| Crystal | Theory | Remark | Result |
|---|---|---|---|
| P41212 SiO2(001) on I-43d Bi4Si3O12(100) | r²SCAN+rVV10 | - | ideal work of separation 0.86 J m⁻²; shortest nearest-neighbour distance across the interface 1.63 Å; interface dipole 0.75 eV |
| film of Hf₃Al₃C₅ (0001) [P6₃/mmc] on Cu₃Au (111) [Pm-3m] | r²SCAN+rVV10 | - | ideal work of separation 2.80 J m⁻²; shortest nearest-neighbour distance across the interface 2.43 Å; ΔΦ (Hf₃Al₃C₅ relative to Cu₃Au) -2.23 eV |
| Fm-3m NaH(100) on Pmc21 AlGaN2(100) [wurtzite (11-20)] | r²SCAN+rVV10 | - | ideal work of separation 1.11 J m⁻²; shortest nearest-neighbour distance across the interface 1.75 Å; interface dipole -3.40 eV |
| film of HfN (100) [Fm-3m] on Bi (0001) [R-3m] | r²SCAN+rVV10 | - | ideal work of separation 1.03 J m⁻²; shortest nearest-neighbour distance across the interface 3.01 Å; ΔΦ (HfN relative to Bi) -1.92 eV |
| P42/mnm IrO2(100) on Fm-3m PoO2(110) | r²SCAN+rVV10 | this method failed a lab check: work of separation | ideal work of separation 1.75 J m⁻² |
| P63/mmc Hf(10-10) on Pmc21 AlGaN2(010) [wurtzite (10-10)] | r²SCAN+rVV10 | this method failed a lab check: work of separation | ideal work of separation 4.30 J m⁻² |
| Mo-terminated MoC (0001)–Sn (100) interface | r²SCAN+rVV10 | - | ideal work of separation 3.17 J m⁻²; interfacial work of adhesion (bounded above by 2γ of the metal) 1.19 J m⁻²; contact angle θ 0 degrees; equilibrium interface separation deq 2.35 Å |
| film of YNiBi (110) [F-43m] on AgGaTe₂ (101) [I-42d] | r²SCAN+rVV10 | - | ideal work of separation 1.28 J m⁻²; shortest nearest-neighbour distance across the interface 2.57 Å; interface dipole -0.73 eV |